Computed values

Q: What does DLPNO-CCSD(T)/CBS//B3LYP-D4 plus ωB97M-V/SMD solvation give for F⁻ attack on a WO₂(OH)-OWO₂OH cluster representing WO₃ with W–O bond rupture in aqueous medium (3 further explicit waters, etchant at 1 mol/L, a path on which the metal first binds the new group) (remark: this method missed its lab check; no saddle was found, so a constrained structure stands in for it; includes the metal's uptake of water; the metal may hold too few waters; forms with a further bridge, which can be much lower, were left out)?
A: The ΔG(isolated reactants → transition state 2) for cleavage of the W–O bond at 25 °C is -24.6 kJ mol⁻¹.

Task: estimate the PBE0-D3(BJ)/SMD//B3LYP-D4 result for cleavage of the Si-O bond of Si(OH)₂-O by HF with HCl in aqueous solution, ring Si(OH)₂O(SiH₂O)₂ (cluster model of strained SiO₂) (3 further explicit waters, etchant at 1 mol/L, its parts already together, associative path) (remark: this method missed its lab check; in ωB97M-V/SMD it lies below a neighboring minimum, so is no barrier from that side; the vibrations don't confirm a saddle).
Answer: Gibbs energy ΔG of transition state 2 (transfer of hydrogen) relative to the infinitely separated reactants at 25 °C 46.9 kJ mol⁻¹

Q: What does ωB97M-V/C-PCM//B3LYP-D4 give for the aqueous cleavage of the Ge-O bond of Ge(GeH3)3-OH (a cluster model of germanium) by acid hydrolysis with H3O⁺ (3 further explicit waters, etchant at 1 mol/L, associative path) (remark: this method missed its lab check; the vibrations don't confirm a saddle)?
A: The ΔG‡ of the second TS (Ge–O scission with H transfer, 25 °C) measured from the separated reactants is 36.5 kJ mol⁻¹.

Q: What does ωB97M-V/C-PCM//B3LYP-D4 give for Si-Br cleavage in Si(SiH₃)₃-Br by F⁻ (halogen-etched Si cluster model, aqueous) (3 further explicit waters, etchant at 1 mol/L, associative path) (remark: this method missed its lab check; no saddle was found, so a constrained structure stands in for it)?
A: The ΔG(isolated reactants → transition state 2) for cleavage of the Si–Br bond at 25 °C is -48.2 kJ mol⁻¹.

Task: estimate the ωB97M-V/C-PCM//B3LYP-D4 result for F⁻ attack on a MoO₂(OH)-OMoO₂OH cluster representing MoO₃ with Mo–O bond rupture in aqueous medium (no further explicit waters, etchant at 1 mol/L, a path on which the metal first binds the new group) (remark: this method missed its lab check; the vibrations don't confirm a saddle; includes the metal's uptake of water; the metal may hold too few waters; with so few waters the separated reactants lie too high, so the etchant seems too reactive; forms with a further bridge, which can be much lower, were left out).
Answer: ΔG(isolated reactants → transition state 2) for cleavage of the Mo–O bond at 25 °C -96.2 kJ mol⁻¹

Q: What does r2SCAN-D4/SMD//B3LYP-D4 give for Si-O bond cleavage in SiF₃-OH by H₂PO₄⁻ in aqueous solution (3 further explicit waters, etchant at 1 mol/L, associative path) (remark: this method missed its lab check; in ωB97M-V/SMD it lies below a neighboring minimum, so is no barrier from that side)?
A: The Gibbs energy ΔG of transition state 2 (transfer of hydrogen) relative to the infinitely separated reactants at 25 °C is -1.1 kJ mol⁻¹.

Task: estimate the r2SCAN-D4/SMD//B3LYP-D4 result for acid hydrolysis of the Si–O bond in the SiO₂ cluster model SiF₃-OSi(OH)₃ by aqueous H₃O⁺ (4 further explicit waters, etchant at 1 mol/L, associative path) (remark: this method missed its lab check; in ωB97M-V/SMD it lies below a neighboring minimum, so is no barrier from that side; probably too high, as the hydronium must stay beside the bond).
Answer: Gibbs energy ΔG of transition state 2 (transfer of hydrogen) relative to the infinitely separated reactants at 25 °C 24.2 kJ mol⁻¹

Q: What does r2SCAN-D4/SMD//B3LYP-D4 give for the aqueous Y(OH)₂(H₂O)-OY(OH)₂(H₂O) + H₃PO₄ reaction (Y–O cleavage, Y₂O₃ cluster model) (3 further explicit waters, etchant at 1 mol/L, a path on which the metal first binds the new group) (remark: this method missed its lab check; in ωB97M-V/SMD it lies below a neighboring minimum, so is no barrier from that side; includes the metal's uptake of water; the metal may hold too few waters; forms with a further bridge, which can be much lower, were left out)?
A: The free energy of the Y–O bond-forming/H-transfer transition state TS2 at 25 °C relative to the reactants at infinite separation is -149.2 kJ mol⁻¹ and the ΔG‡ for Y-O bond cleavage via TS3 measured from the separated reactants at 25 °C is -144.1 kJ mol⁻¹.